## Fe2NNb4 (100) (Fd-3m, no. 227), terminated by a half layer of Nb, with Nb beneath
r2SCAN results
outward shift δz of outer Nb atoms with respect to mid-slab: -0.36 Å

## ZrMo2O8 (P-3m1)
r2SCAN+rVV10 results
energy above the hull (EAH): 33 meV atom⁻¹
cohesive energy (E_coh): 6.24 eV atom⁻¹
theoretical density: 4.07 g cm⁻³
experiment: ZrMo2O8 (monoclinic, C2/c): density = 4.771 g/cm³ (powder, X-ray density, X-ray diffraction)

## Sb0.125Y1.875O3 (Ia-3, no. 206), random solid solution
HSE06 results
theoretical band gap Eg: 4.00 eV

## barium disulfide (BaS2) (C2/c, no. 15), chlorine-for-sulfur substitution, defect formation energy minimized over growth conditions
r2SCAN+rVV10 with HSE06 band edges results
defect formation enthalpy with the Fermi energy at midgap: 1.48 eV

## monoclinic gallium sesquioxide, complex formed by a carbon-for-oxygen substitution and a hafnium-for-gallium substitution
HSE06 results
remark: C_O–Hf_Ga(+5) may not be converged; the host may rearrange around C_O–Hf_Ga(+3); the host may rearrange around C_O–Hf_Ga(+5)
ε(5+/3+) − Ev: 1.87 eV
Ec − ε(5+/3+): 2.31 eV

## Ge3Zr5 (10-10) (P6_3/mcm, no. 193), Ge-terminated, with Zr beneath
r2SCAN results
WF: 4.29 eV

## C8H8DyNO9 (100) (P-1, no. 2), terminated by H (out of HO), with H, H, O (out of HO) and CH beneath, from the bulk band edges
r2SCAN+rVV10 results
remark: 4f levels left out
ionization potential (IP): 5.73 eV

## M'-lutetium orthotantalate, interstitial oxygen
r2SCAN with HSE06 band edges results
ε(2+/+) − Ev: 0.54 eV
Ec − ε(2+/+): 5.21 eV
ε(+/0) − Ev: 0.97 eV
Ec − ε(+/0): 4.78 eV
ε(0/2-) − Ev: 2.58 eV
Ec − ε(0/2-): 3.17 eV

## In2Se4Sr (001) (Fddd, no. 70), terminated by a half layer of Se, with 2 Sr, 2 Se, In, In, 4 Se, In, In, 2 Se, 2 Sr, 2 Se and In beneath and, on the other side, terminated by a half layer of Se, with In, In, 4 Se, In, In, 2 Se, 2 Sr, 2 Se, In, In, 4 Se, In, In, 2 Se and 2 Sr beneath
r2SCAN+rVV10 results
mean specific surface energy: 0.61 J m-2
filled surface-state level above Ev: 0.52 eV
directionally averaged mean tensile surface stress f: 0.2 N/m

## Mg4N4Zr (P-1, no. 2), carbon-for-nitrogen substitution, 2i site, fractional coordinates 0.5, 0.8, 0.9, growth regime where this defect forms most readily
r2SCAN with HSE06 band edges results
defect formation enthalpy with the Fermi energy at midgap: 1.93 eV

## CuInS4Si (I-4, no. 82), vacant silicon site, defect formation energy minimized over growth conditions
r2SCAN with HSE06 band edges results
remark: further charges may be stable
formation energy E_f of the defect with charge +2 for a Fermi level at the top of the valence band: 0.89 eV
formation energy E_f of the defect with charge +1 for a Fermi level at the top of the valence band: 1.12 eV
formation energy E_f of the defect with charge 0 for a Fermi level at the top of the valence band: 1.75 eV
formation energy E_f of the defect with charge -1 for a Fermi level at the top of the valence band: 3.77 eV
formation energy E_f of the defect with charge -2 for a Fermi level at the top of the valence band: 5.40 eV
formation energy E_f of the defect with charge -3 for a Fermi level at the top of the valence band: 8.73 eV

## cinnabar-type mercury(II) selenide, interstitial hydrogen
r2SCAN+rVV10 with HSE06 band edges results
remark: further charges may be stable
ε(+/-) − Ev: 1.35 eV
Ec − ε(+/-): 0.07 eV

## SrCaTi2O6 (Pmc21), (010) surface, ending in 2 O over O
r2SCAN results
surface formation energy: 1.12 J m-2

## delafossite AgInO2 (R-3m), interstitial In, in equilibrium with the phases into which the crystal would decompose
r2SCAN with HSE06 band edges results
remark: further charges may be stable
formation energy E_f of the defect with charge +3 for a Fermi level at the top of the valence band: 2.33 eV
formation energy E_f of the defect with charge +2 for a Fermi level at the top of the valence band: 2.27 eV
formation energy E_f of the defect with charge +1 for a Fermi level at the top of the valence band: 2.77 eV
formation energy E_f of the defect with charge 0 for a Fermi level at the top of the valence band: 4.33 eV

## Pr3RuI3 (P21/m), (001) surface, ending in 2 I over Pr
r2SCAN+rVV10 results
outward shift δz of outer I atoms with respect to mid-slab: 0.03 Å

## scandium oxysulphide (Sc2O2S) (P6_3/mmc, no. 194), (0001) surface plane, O-terminated, with Sc beneath, from the bulk band edges
r2SCAN results
ionization potential (IP): 5.52 eV

## Ru0.125V1.875O5 (Pmmn, no. 59), random solid solution
HSE06 results
theoretical band gap Eg: 2.00 eV

## Nb2PtRuSn2 (001) (I-42d, no. 122), terminated by a half layer of RuPt, with Nb2Sn2 beneath
r2SCAN results
mean specific surface energy: 2.23 J m-2
directionally averaged mean tensile surface stress f: 1.8 N/m

## BeCdP4Si2 (I-4, no. 82), vacant cadmium site, defect formation energy minimized over growth conditions
r2SCAN with HSE06 band edges results
defect formation enthalpy with the Fermi energy at midgap: 1.92 eV

## Mg4ZnO5 (C2/m), interstitial H
DD-RSH-CAM results
ε(+/-) − Ev: 5.71 eV
Ec − ε(+/-): 1.59 eV

## Ba2S2SiTe2 (001) (P2_1/m, no. 11), Ba-terminated, with Te beneath, from the bulk band edges
HSE06 results
E_vac − E_CBM: 1.76 eV

## ZnS, O migration by the interstitial mechanism, zinc-blende, charge -2
RPA+ on HSE06's orbitals results
remark: this method missed its lab check
3D migration barrier: 1.67 eV

## SrRu2Ge2 (I4/mmm), neutral Sr vacancy, Sr-rich
r2SCAN results
defect formation energy without geometry optimisation: 3.98 eV
change in net magnetic moment: 0.0 μ_B

## lutetium disilicate (Lu2Si2O7) (P4_32_12, no. 96), neutral vacant oxygen site, lattice site 4a (0.18 0.18 0), μ_O at the O-rich limit
r2SCAN results
defect formation enthalpy ΔHf: 6.11 eV